First-principles data

We ran LAK on r²SCAN geometries on an O atom (bonded to 2 In and 2 Zn; 2.82 Å from the defect) at interstitial H (charge -1; as H on metal; nearest metals Zn at 1.6 Å, In at 1.8 Å, Zn at 2.3 Å, Zn at 3.3 Å and In at 3.4 Å) in indium zinc oxide (amorphous, 1 In per 2 Zn) (remark: such values missed their lab check; a learned potential made the glass; usually not the lowest form at this charge) and found that its ¹⁷O quadrupole coupling C_Q (eQV_zz/h) is 1.71 MHz.
When an O atom (neighbours In at 2.03 Å (which has 5 O), In at 2.12 Å (5 O), In at 2.17 Å (5 O); 2.7 Å from the defect) at an O vacancy (charge 0; the missing O was bonded to 3 In; nearest metals In at 1.7 Å, In at 2.1 Å, In at 2.5 Å, In at 3.1 Å and In at 3.1 Å) in a-InGaZnO (In:Ga:Zn = 4:1:1) is calculated with LAK on r²SCAN geometries (remark: such values missed their lab check; a learned potential made the glass; it may ionize in a larger cell), the ¹⁷O quadrupole coupling C_Q (eQV_zz/h) is 4.69 MHz and the EFG asymmetry parameter η is 0.49.
When an O atom (bonded to 1 In and 3 Zn; to 1 In and 4 Zn without the defect; 2.90 Å from the defect) at interstitial H (charge -1; as H on metal; nearest metals Zn at 1.6 Å, Zn at 1.7 Å, Zn at 2.9 Å, Zn at 3.2 Å and Zn at 3.2 Å) in amorphous In-Zn oxide (In:Zn = 1:5) is calculated with LAK on r²SCAN geometries (remark: such values missed their lab check; a learned potential made the glass; usually not the lowest form at this charge; includes a lasting rearrangement of the glass), the ¹⁷O quadrupole coupling C_Q (eQV_zz/h) is 1.59 MHz.
When an O atom (bonded to 1 In and 2 Ga; 3.90 Å from the defect) at interstitial H (charge -1; as H on metal; nearest metals Zn at 1.6 Å, Ga at 1.8 Å, Ga at 2.4 Å, Ga at 2.8 Å and Ga at 2.9 Å) in a-InGaZnO (In:Ga:Zn = 1:4:1) is calculated with HSE06 on r²SCAN geometries (remark: such values missed their lab check; a learned potential made the glass; usually not the lowest form at this charge; includes a lasting rearrangement of the glass), the ¹⁷O quadrupole coupling C_Q (eQV_zz/h) is 4.74 MHz.
We ran HSE06 on r²SCAN geometries on an O atom (bonded to 2 In and 1 Ga; 3.61 Å from the defect) at interstitial H (charge -1; as H on metal; nearest metals In at 1.9 Å, In at 2.0 Å, In at 2.3 Å, Ga at 3.2 Å and In at 3.3 Å) in indium gallium oxide (amorphous, 2 In per 1 Ga) (remark: such values missed their lab check; a learned potential made the glass; usually not the lowest form at this charge) and found that its ¹⁷O quadrupole coupling C_Q (eQV_zz/h) is 5.54 MHz.
When an O atom (bonded to 3 Ga; 3.97 Å from the defect) (the higher in coupling of 2 such) at interstitial H (charge -1; as a hydroxyl; nearest metals Ga at 2.4 Å, Ga at 2.6 Å, Ga at 2.6 Å, Ga at 2.7 Å and Ga at 2.8 Å) in amorphous form of Ga$_{2}$O$_{3}$ is calculated with HSE06 on r²SCAN geometries (remark: such values missed their lab check; a learned potential made the glass; metals trap two of the electrons; includes a lasting rearrangement of the glass), the ¹⁷O quadrupole coupling C_Q (eQV_zz/h) is 5.14 MHz.
When an O atom (of a hydroxyl; neighbours In at 2.32 Å (which has 6 O), In at 2.32 Å (5 O), In at 2.38 Å (5 O); H at 0.977 Å; 0.98 Å from the defect) at an O vacancy holding two H (charge +2; as one H on metal and a hydroxyl; the missing O was bonded to 4 In; nearest metals In at 2.1 Å, In at 2.1 Å, In at 2.4 Å, In at 2.6 Å and In at 3.5 Å) in amorphous form of In$_{2}$O$_{3}$ is calculated with HSE06 on r²SCAN geometries (remark: such values missed their lab check; a learned potential made the glass), the ¹⁷O quadrupole coupling C_Q (eQV_zz/h) is -5.31 MHz and the EFG asymmetry parameter η is 0.60.
We ran HSE06 on r²SCAN geometries on an O atom (bonded to 1 Ga and 2 Zn; to 1 Ga and 3 Zn without the defect; 2.81 Å from the defect) at an O vacancy (charge 0; the missing O was bonded to 2 Ga and 1 Zn; nearest metals Zn at 1.4 Å, Ga at 1.7 Å, Ga at 3.0 Å, Ga at 3.1 Å and Ga at 3.4 Å) in amorphous Ga-Zn oxide (Ga:Zn = 1:1) (remark: such values missed their lab check; a learned potential made the glass) and found that its ¹⁷O quadrupole coupling C_Q (eQV_zz/h) is -2.99 MHz.
When an O atom (bonded to 1 In and 2 Ga; 2.91 Å from the defect) at an O vacancy holding one H (charge +1; as H on metal; the missing O was bonded to 2 Ga and 1 Zn; nearest metals Ga at 1.8 Å, Ga at 1.9 Å, Zn at 2.2 Å, Ga at 2.9 Å and Zn at 3.4 Å) in a-InGaZnO (In:Ga:Zn = 1:3:2) is calculated with HSE06 on r²SCAN geometries (remark: such values missed their lab check; a learned potential made the glass), the ¹⁷O quadrupole coupling C_Q (eQV_zz/h) is 4.86 MHz.
We ran r²SCAN on an O atom (bonded to 3 In; 1.95 Å from the defect) at interstitial H (charge +1; as a hydroxyl; nearest metals In at 2.7 Å, In at 2.8 Å, Zn at 2.8 Å, In at 2.9 Å and In at 3.1 Å) in indium zinc oxide (amorphous, 2 In per 1 Zn) (remark: such values missed their lab check; a learned potential made the glass) and found that its ¹⁷O quadrupole coupling C_Q (eQV_zz/h) is 2.84 MHz and its EFG asymmetry parameter η is 0.39.
When an O atom (bonded to 1 In and 2 Ga; 3.47 Å from the defect) at an O vacancy holding two H (charge +2; as one H on metal and a hydroxyl; the missing O was bonded to 1 In, 1 Ga and 1 Zn; nearest metals Zn at 1.9 Å, Ga at 1.9 Å, In at 2.3 Å, Ga at 3.3 Å and In at 3.7 Å) in a-InGaZnO (In:Ga:Zn = 3:2:1) is calculated with r²SCAN (remark: such values missed their lab check; a learned potential made the glass), the ¹⁷O quadrupole coupling C_Q (eQV_zz/h) is 5.54 MHz and the EFG asymmetry parameter η is 0.80.
When an O atom (bonded to 1 In and 3 Zn; 2.83 Å from the defect) at an O vacancy holding one H (charge +1; as H on metal; the missing O was bonded to 2 In and 2 Zn; nearest metals Zn at 1.9 Å, Zn at 2.2 Å, In at 2.4 Å, In at 2.4 Å and Zn at 3.1 Å) in indium zinc oxide (amorphous, 1 In per 3 Zn) is calculated with r²SCAN (remark: such values missed their lab check; a learned potential made the glass), the ¹⁷O quadrupole coupling C_Q (eQV_zz/h) is 1.80 MHz and the EFG asymmetry parameter η is 0.57.
When an O atom (bonded to 3 Ga; 2.64 Å from the defect) at interstitial H (charge -1; as H on metal; nearest metals Ga at 1.6 Å, Zn at 1.9 Å, Ga at 3.0 Å, Ga at 3.2 Å and Ga at 3.2 Å) in gallium zinc oxide (amorphous, 5 Ga per 1 Zn) is calculated with HSE06 on r²SCAN geometries (remark: such values missed their lab check; a learned potential made the glass; usually not the lowest form at this charge), the ¹⁷O quadrupole coupling C_Q (eQV_zz/h) is 6.11 MHz.
When an O atom (bonded to 2 In and 2 Ga; 2.36 Å from the defect) at interstitial H (charge -1; as a hydroxyl; nearest metals Zn at 2.3 Å, Zn at 2.4 Å, Ga at 2.7 Å, Zn at 2.9 Å and Ga at 3.0 Å) in a-InGaZnO (In:Ga:Zn = 2:1:3) is calculated with HSE06 on r²SCAN geometries (remark: such values missed their lab check; a learned potential made the glass; it may ionize in a larger cell; metals trap two of the electrons, and in HSE06 such forms are almost never as stable as charge +1), the ¹⁷O quadrupole coupling C_Q (eQV_zz/h) is -3.79 MHz.
We ran LAK on r²SCAN geometries on an O atom (bonded to 1 In and 3 Ga; 2.74 Å from the defect) at an O vacancy holding one H (charge +1; as H on metal; the missing O was bonded to 2 In and 1 Ga; nearest metals Ga at 1.9 Å, In at 2.7 Å, Ga at 3.0 Å, Ga at 3.2 Å and In at 3.2 Å) in indium gallium oxide (amorphous, 1 In per 2 Ga) (remark: such values missed their lab check; a learned potential made the glass) and found that its ¹⁷O quadrupole coupling C_Q (eQV_zz/h) is 2.31 MHz.
When an O atom (bonded to 2 Ga and 1 Zn; 3.08 Å from the defect) at interstitial H (charge +1; as a hydroxyl; nearest metals Ga at 2.5 Å, Zn at 2.6 Å, Ga at 3.2 Å, Zn at 3.3 Å and Ga at 3.3 Å) in gallium zinc oxide (amorphous, 2 Ga per 1 Zn) is calculated with HSE06 on r²SCAN geometries (remark: such values missed their lab check; a learned potential made the glass; includes a lasting rearrangement of the glass), the ¹⁷O quadrupole coupling C_Q (eQV_zz/h) is 6.11 MHz.